DFT results

uncovered Cu(111) compared with a NH2/NH3 (3:1)-terminated AlN(0001) surface, one group per top Al atom, initial uptake of HfCl4 after the inhibitor acetylacetone (enol) (100 Pa; a full layer wherever it stays), p_precursor = 10 Pa by transition-state theory on rev-vdW-DF2//r²SCAN+rVV10 (no better than guessing on published processes) (remark: this method missed its lab check on sticking probabilities; first steps on ideal surfaces, not a film's selectivity; the limits are for a further step that takes 1 s or no time; this approach missed its lab check on selectivity; uptake on Cu(111) may be too high) -> lower limit of log10 of the uptake-rate ratio Cu(111)/AlN at 150 °C -8.0, lower limit of log10 of the uptake-rate ratio Cu(111)/AlN at 250 °C -8.6, lower limit of log10 of the uptake-rate ratio Cu(111)/AlN at 350 °C -8.9, upper bound for the uptake rate on Cu(111) relative to that on AlN, as log10, at 150 °C 0.8, upper bound for the uptake rate on Cu(111) relative to that on AlN, as log10, at 250 °C 1.6, upper bound for the uptake rate on Cu(111) relative to that on AlN, as log10, at 350 °C 2.1
Mo solute at the (11-22)[1-100] symmetrical tilt grain boundary in hcp Ru, Ru-site substitution, d = 1.2 Å from the GB plane, GB area per solute 0.95 nm² by r2SCAN meta-GGA (remark: this method missed its lab check) -> solute segregation energy, referenced to a substitutional site in bulk Ru (negative values favour segregation) -0.09 eV
diamond cubic elemental silicon, F interstitial defect, lowest-energy structure taken separately for each charge by r2SCAN meta-GGA -> relaxation volume of the defect with charge +1, electron chemical potential at the VBM 13.6 Å3, V_rel (q = +1, E_F = CBM) 10.8 Å3, ∂E^f/∂ε_biax, (001) plane, tensile ε > 0, q = +1, E_F = VBM -104 meV/%, strain sensitivity of the defect formation energy under [110] uniaxial tensile stress, signed minimum over orientations (q = +1, Fermi level at VBM) -94 meV/%, max. dE_f/dε over orientations (uniaxial stress ∥ [110], tensile ε > 0, q = +1, E_F = E_VBM) -4 meV/%
methylated amorphous SiO2 as a model for SiOCH, with 2.8 Si–CH3 nm⁻² and 1.4 OH nm⁻², bis(ethylcyclopentadienyl)ruthenium adsorbed on a full inhibitor layer of butyltrihydroxysilane (bound by Si(nBu)(OH)3 → SiC4H11O3* + H*; 2.8 per nm²), less one molecule per cell,, lateral cell area: 1.45 nm² by transition-state theory on HSE06-D3(BJ)//r²SCAN+rVV10 (remark: not checked against measurements; one patch of a glass that a learned potential made; the slab may have a lower form; with estimated vibrations) -> molecular desorption activation energy from the local Arrhenius slope at 250 °C 0.85 eV, log10(k_des/s⁻¹) for molecular desorption at 150 °C 8.1, log10(k_des/s⁻¹) for molecular desorption at 250 °C 10.1, log10(k_des/s⁻¹) for molecular desorption at 350 °C 11.4
(112)[1-10] symmetric tilt grain boundary in C11b MoSi2 by r2SCAN meta-GGA (remark: not checked against measurements) -> γ_GB 1.623 J/m2, excess volume per area, ΔV/A 0.39 Å
CH2CHCCH on the (211) surface of rhodium by optB88-vdW//rev-vdW-DF2 (remark: the same calculation in rev-vdW-DF2 missed its lab check) -> energy of adsorption (negative = exothermic) -3.68 eV, formation energy with CH4(g) and H2(g) as reference states 3.11 eV
InGaZnO4 (indium gallium zinc oxide) [P2/m], Ga self-interstitial, Ga and Zn ordered in rows, charge +2, spin 1/2, about Cs symmetry, nucleus: Ga with 4 O at 1.86 to 1.93 Å and 1 In at 2.47 Å, part of the defect, 2.47 Å from the atom with the most spin by HSE06 hybrid DFT (remark: this charge is never the stable one; the isotropic part lacks core polarization) -> isotropic hf interaction constant a of ⁶⁹Ga 1018 MHz, ⁶⁹Ga anisotropic hyperfine parameter b (A∥ = a + 2b) 41.7 MHz
clean Mo(110), reaction MoO2Cl2 → MoO2Cl2* (between the inhibitors) at a full inhibitor layer of ethanethiol (bound by EtSH → C2H5S* + ½ H2; 5.9 per nm²), less one molecule per cell,, lateral cell area: 1.54 nm² by r²SCAN+rVV10 (remark: not checked against measurements; the adsorbed precursor is ionized, so this holds only at about one per cell; the top may be a constrained point on the way into the layer) -> ΔE‡ (from the adsorbed state) 0.01 eV
isolated neutral Ga–Au atom pair, lowest-lying state found, unrestricted orbitals by scalar-relativistic r²SCAN -> expectation value of S² at a separation of 1.4 Å 0.00, expectation value of S² at a separation of 1.5 Å 0.00, expectation value of S² at a separation of 1.6 Å 0.00, expectation value of S² at a separation of 1.8 Å 0.00, expectation value of S² at a separation of 2 Å 0.00, expectation value of S² at a separation of 2.2 Å 0.00
Pca2_1 Hf0.5Zr0.5O2:(Al,Ga) with 3.12% Al and 3.12% Ga on the cation sublattice and 1.56% charge-compensating V_O on the O sublattice, stress-free, one SQS (Hf15Zr15AlGaO63), homogeneous switching, polar layers become spacers and spacers become polar by r2SCAN meta-GGA (remark: the same calculation in r2SCAN+rVV10 missed its lab check; real films switch at far lower fields) -> intrinsic coercive field from max. dE/dP along the path, forward switching 8.6 MV/cm, intrinsic E_c from the steepest slope of the path (backward) 5.5 MV/cm
the gas-phase dissociative ionization e⁻ + GeCpMe3 → GeCpMe2⁺ + CH3 + 2 e⁻ by r²SCAN-D4//ωB97X-D3(BJ) (remark: not checked against measurements) -> 0 K thermochemical threshold energy 8.87 eV
orthorhombic ruthenium diboride, r²SCAN geometry, a < c < b setting by r²SCAN+SOC -> ballistic conductance per unit area across the (001) plane 0.305 ×10¹⁵ S/m², ballistic conductance per unit area across the (100) plane 0.315 ×10¹⁵ S/m², ballistic conductance per unit area across the (010) plane 0.471 ×10¹⁵ S/m², ballistic conductance per unit area across the (110) plane 0.348 ×10¹⁵ S/m², ballistic conductance per unit area across the (101) plane 0.325 ×10¹⁵ S/m², ballistic conductance per unit area across the (011) plane 0.402 ×10¹⁵ S/m²
Σ17 (410)[001] symmetric tilt grain boundary in rutile TiO2 by GGA-PBEsol (remark: not checked against measurements; may depend on the cell's size) -> ideal work of separation 0.76 J/m2
CuAu-I ordered GaInAs2 [P-4m2], migration of the Be interstitial, an ordered alloy, path: the lowest for long-range travel within one plane, charge +2 by r2SCAN meta-GGA (remark: a rival form or path lies close; it may have changed its form; not checked against measurements) -> activation energy for migration under +2% biaxial strain in the (001) plane 0.910 eV
CH3C(O)CHCO on the (111) surface of copper by optB88-vdW//rev-vdW-DF2 (remark: the same calculation in rev-vdW-DF2 missed its lab check) -> energy of adsorption (negative = exothermic) -1.01 eV, ΔE_f (vs. CH4(g), H2O(g), H2(g)) 5.16 eV
4H-SiC [P63mc], F on C's site, in its lowest form at each charge by HSE06 hybrid DFT (remark: its two charges lie on unlike sites or axes; not checked against measurements) -> (+3/+1) charge transition level above the VBM at -1.5% hydrostatic volume change 1.053 eV, (+3/+1) charge transition level above the VBM at +1.5% hydrostatic volume change 1.063 eV, defect level E(+3/+1) − E_v, (001) biaxial strain of -2% 0.892 eV, defect level E(+3/+1) − E_v, (001) biaxial strain of +2% 1.017 eV, ε(+3/+1) − E_VBM for the lowest-energy orientation under [100] uniaxial stress at -1% strain 0.920 eV, ε(+3/+1) − E_VBM for the lowest-energy orientation under [100] uniaxial stress at +1% strain 1.011 eV
amorphous Si3N4 bearing 4.3 NH2 groups and 4.3 NH groups per square nanometer, C atom (bonded to 3 H and N; one of 8 alike) of intact adsorbed Mo(NMe2)4, adsorbed at an areal density of 0.86/nm² by r²SCAN on r²SCAN+rVV10 geometries (remark: one small patch, and a learned potential made the glass; the surface is metastable, as it has a lower form; partly dissociated, with a bond stretched by over 18%; a bond of the surface opens) -> Bader atomic charge q(C) in the electronic ground state 0.33 e, QTAIM charge of C in the presence of the core hole, including the hole's charge -0.81 e, extra electrons in the adsorbate's Bader volumes with the core hole relative to the ground state (overestimate of charge transfer) 0.12, CLS_max − CLS_min for C 1s over like atoms (initial state) 0.74 eV
an O vacancy in amorphous In-Ga-Zn oxide (In:Ga:Zn = 1:4:1), 174-atom sample no. 8 by HISS (remark: a learned potential made the glass; not checked against measurements) -> +2/0 transition level depth below the conduction band edge, from the global-minimum site of each charge state 0.39 eV
clean (001) surface of C54-TiSi2, reaction SiMe3(NMe2) → SiMe3* + NMe2* (with further changes of bonds; SiMe3(NMe2) = (dimethylamino)trimethylsilane), 1.57 nm² supercell, gas pressure 10 Pa by transition-state theory on r²SCAN+rVV10 (remark: this method missed its lab check on sticking probabilities; includes a rearrangement of the surface; other bonds change too; the product can fall back, so it assumes a further step that takes 1 s; the slab has a lower form) -> lg(r_net / s⁻¹) per site, competing pathways excluded, T = 150 °C -2.6, lg(r_net / s⁻¹) per site, competing pathways excluded, T = 250 °C -2.8, lg(r_net / s⁻¹) per site, competing pathways excluded, T = 350 °C -3.9, lg(r_net / s⁻¹) per site, competing pathways excluded, T = 450 °C -5.4
the reaction CH3CNCH3* → CH3NCCH2* + H* on Al/Ni-terminated NiAl(110) by rev-vdW-DF2 (remark: not checked against measurements) -> reaction energy for separately adsorbed reactants and products 0.23 eV
Al (aluminium) [Fm-3m], isolated [100] nanowire with a diameter of 1.27 nm, made, 32 atoms per period by RPBE on rescaled r²SCAN geometries -> density of states at the Fermi level 0.624 states/(eV atom)
m-hafnium dioxide, Se substituting for O, O site surrounded by 4 Hf atoms averaging 2.20 Å away, m_tot(q = +6) = 0 μB, m_tot(q = +5) = 1 μB, q = +6 not in its ground-state configuration by DD-r²SCAN (remark: it has rearranged away from the named sites; one charge is never the lowest (negative U); an unsure charge correction) -> configuration-coordinate difference ΔQ between the q = +6 and q = +5 equilibrium geometries 8.98 amu^½ Å, maximum atomic displacement between charge states +6 and +5 0.69 Å
F occupying the oxygen site in a-Ga2O3, for E_F at the conduction band minimum and ½F2 and ½O2 reservoirs, at the oxygen site formerly bound to gallium at 1.82, 1.84 and 1.89 Å by r2SCAN meta-GGA (remark: a learned potential made the glass; not checked against measurements; one site in one model; the ion has left its site, so it's more like an interstitial near a neutral vacancy) -> ΔE_f (charge -1) 0.80 eV
gas-phase reaction Ru(C2H5)Cp(CO)2 + Si(NH2)4 → Ru(NH2)Cp(CO)2 + Si(NH2)3(CH2CH3), second reactant: a molecular model of an amino group; surface modeled: silicon nitride by transition-state theory with Eckart tunneling on ωB97M-V//ωB97X-D3(BJ) (remark: not checked against measurements; another of the model's groups binds in the highest saddle, which may lie too low; part of the path wasn't followed, so the barrier may be higher) -> log10 rate constant (cm3 molecule-1 s-1, 100 °C, high-P limit) -48.1, log10 rate constant (cm3 molecule-1 s-1, 200 °C, high-P limit) -41.6, log10 rate constant (cm3 molecule-1 s-1, 300 °C, high-P limit) -37.3, log10 rate constant (cm3 molecule-1 s-1, 400 °C, high-P limit) -34.3
m-ZrO2 (100) slab in vacuum (P21/c, 6 cation layers), 28 Å² surface cell with 1 O chemisorbed on each side of the slab in a peroxide configuration by r²SCAN+rVV10 (remark: not checked against measurements) -> average net cation charge from Bader analysis in cation layer 1 from the surface, mean of both surfaces 2.59 e, average net cation charge from Bader analysis in cation layer 2 from the surface, mean of both surfaces 2.66 e, average net cation charge from Bader analysis in cation layer 3 from the surface, mean of both surfaces 2.67 e
interstitial N at the (114)[1-10] symmetric tilt grain boundary in C11b WSi2, most stable interstitial site, one solute atom per 0.82 nm² by r2SCAN meta-GGA (remark: not checked against measurements) -> ΔE for moving the solute from an interstitial site in bulk WSi2 to the segregation site (negative = downhill) -2.63 eV
wurtzite-phase AlN(0001) layer between two platinum (001) contacts held at the same potential, 8-cation-plane slab, fcc Pt epitaxially strained to the slab, atomically abrupt contacts, no domain walls by r²SCAN+rVV10 (remark: not checked against measurements) -> minimum in-plane principal strain applied to the electrode to match the film (positive for tension) -3.5 %, higher principal misfit strain in the electrode fitted to the film (+ tensile, − compressive) -2.5 %
PbCdNa2 [F-43m] by RPBE + Boltzmann transport with electron-phonon scattering (remark: the same calculation in r2SCAN missed its lab check on Hall coefficients for a constant mean free path) -> weak-field ordinary Hall coefficient at 295 K -16.5 ×10⁻¹⁰ m³/C, μ_Hall (T = 295 K, e-ph scattering only) 41 cm² V⁻¹ s⁻¹
interstitial C at the asymmetric 52.2° grain boundary (3 -4 0)/(2 -11 10) (Σ75) in bcc W, site ranked 96 of 135 from the most stable by a learned potential, 0.66 solute atoms per nm² by r2SCAN meta-GGA -> shortest C–W interatomic distance 1.97 Å, net Bader charge of the C solute atom -1.69 e, Voronoi volume of the C solute 9.6 Å3
reaction Ta((CH3)3CN)(N(CH3)2)(NH3)* → Ta((CH3)3CN)(NH3)* + N(CH3)2* on N-terminated ε-TaN(10-11) by rev-vdW-DF2 (remark: this method missed its lab check) -> transition-state energy relative to the adsorbed reactant 0.90 eV
electron-induced heterolytic cleavage GeClI3 → GeClI2⁺ + I⁻ in the gas phase by CCSD(T)//ωB97X-D3(BJ) (remark: not checked against measurements) -> 0 K thermochemical threshold energy 7.18 eV
wurtzite gallium(III) nitride [P63mc], Zn substituting for Ga, charge 0, spin 1/2, about Cs symmetry, nucleus: Ga with 4 N at 1.92 to 1.96 Å, 3.28 Å from the atom with the most spin by HSE06 hybrid DFT (remark: the isotropic part lacks core polarization) -> smallest-magnitude principal value of the ⁶⁹Ga hyperfine tensor -15.3 MHz, ⁶⁹Ga principal hyperfine coupling constant (second largest in magnitude) -19.0 MHz, largest-magnitude principal value of the ⁶⁹Ga hyperfine tensor -19.5 MHz